formula & symmetry & system & functional & remark & result & expt. \\
\hline
Pt8Na & P3m1 & - & DFT-r2SCAN & - & E_form -0.09 eV atom⁻¹ & - \\
K2HF & R-3m & - & DFT-r2SCAN & - & bulk modulus K 23 GPa & - \\
Gd2YO3BrF2 & P-3m1 & (10-12) surface & r2SCAN+rVV10 & perhaps lowered by a distortion & specific surface energy 0.69 J/m² & - \\
ordered InTe0.5Se0.5 & R3m & - & r2SCAN+rVV10 & - & E_form -0.53 eV atom⁻¹ & - \\
Ir3Ag2Te9 & Cmcm & - & DFT-r2SCAN & - & E_form -0.10 eV atom⁻¹ & - \\
Pt20Co10BP4 & P4/m & - & DFT-r2SCAN & - & maximum magnetic moment on an individual atom 2.34 μB; Js 0.58 T; magnitude of the spin polarisation P at the Fermi energy 40 %; energetic preference for ferromagnetism over the lowest-lying alternative ordering 14 meV per magnetic atom & - \\
NiAc2N & Cmcm & (010) surface & DFT-r2SCAN & on the AcN side of (010), nearest to Ac and N & final-state energy for CH4 dissociation onto adjacent sites (r2SCAN) 0.07 eV & - \\
Cs2AsSe2 & P21/c & - & r2SCAN+rVV10 & - & net magnetization 0.00 μB/atom & - \\
Zn3Pt & Pm-3n & (110) surface & DFT-r2SCAN & - & specific surface energy 1.28 J/m² & - \\
AlTi3GeSi4 & I41/amd & (001) surface & DFT-r2SCAN & - & meta-GGA (r2SCAN) adsorption energy for *H -0.27 eV & - \\
ordered In0.5Ga0.5N & Pna21 & (100) surface & r2SCAN+rVV10 & - & specific surface energy 1.80 J/m² & - \\
AlNb & Cmmm & (111) surface & DFT-r2SCAN & - & work function 4.51 eV & - \\
TiCaN2 & Pmmn & (001) surface & DFT-r2SCAN & on (001), next to Ca and N & final-state energy for H2 dissociation onto adjacent sites (r2SCAN) -0.29 eV & - \\
Bi2Pt3Rh2Sb4 & P-3m1 & - & r2SCAN+D3 & - & calculated band gap Eg 0.00 eV & - \\
AlCuGe2P4 & I-4 & - & DFT-r2SCAN & - & volume per atom 19.4 Å3/atom & - \\
Al28SiC20 & C2/m & - & DFT-r2SCAN & - & volume per atom 11.8 Å3/atom & - \\
Ru4SrRbAs4 & P4/mmm & (001) surface & DFT-r2SCAN & - & work function 1.01 eV & - \\
AgLi48O22N & Pm & nonmagnetic calculation & DFT-r2SCAN & - & volume per atom 8.1 Å3/atom & - \\
AcNaN2H2 & Cm & - & an estimate of Ce³⁺'s light (r2SCAN+U ΔSCF and a learned potential's force constants, scaled to measurement) & - & estimated Eem (Ce³⁺, 5d→4f) 2.06 eV & - \\
HfRaTe3 & Pnma & - & r2SCAN+rVV10 & - & net magnetization 0.00 μB/atom & - \\
MgTe & P42/mnm & - & DFT-r2SCAN & - & E_form -1.03 eV atom⁻¹ & MgTe (wurtzite (B4), P63mc): formation enthalpy -208 kJ/mol, or -1.08 eV/atom (298 K) \\
Ti2GaGeTe2 & P-4m2 & - & DFT-r2SCAN & - & volume per atom 21.5 Å3/atom & - \\
PdTe5 & P2/m & - & r2SCAN+rVV10 & - & bulk modulus K 42 GPa & - \\
Mo3Ti2N6 & P63/mcm & (0001) surface & DFT-r2SCAN & - & specific surface energy 2.00 J/m² & - \\
GaCd3S4Cl & I-4 & - & r2SCAN+rVV10 & - & E_form -0.87 eV atom⁻¹ & - \\
Zr12Au4C9Bi6 & P1 & (001) surface & DFT-r2SCAN & - & meta-GGA (r2SCAN) adsorption energy for *F 0.08 eV & - \\
Fe3Zr & R-3m & (01-15) surface & DFT-r2SCAN & - & specific surface energy 2.44 J/m² & - \\
Sc8BaAs4Se6 & P2/m & - & DFT-r2SCAN & - & G 41 GPa; elastic modulus 102 GPa & - \\
Ge23WN32 & R-3m & (10-11) surface & DFT-r2SCAN & - & specific surface energy 1.52 J/m² & - \\
VNb2Te4 & C2/m & - & DFT-r2SCAN & - & G 42 GPa; elastic modulus 103 GPa & - \\
Nb8Cs3O12 & I4/mmm & (001) surface & DFT-r2SCAN & - & specific surface energy 0.10 J/m² & - \\
In3Ni6RbSb2 & P-3m1 & - & r2SCAN+rVV10 & - & surface energy weighted by Wulff facet area fractions 0.35 J/m²; proportion of the equilibrium particle surface occupied by the dominant facet type 74 %; equilibrium crystal shape (ECS) flatness 5.54; particle elongation (Gibbs–Wulff construction) 1; Wulff shape sphericity Ψ 0.59; ΔEf (5 nm particle) -0.091 eV atom⁻¹ & - \\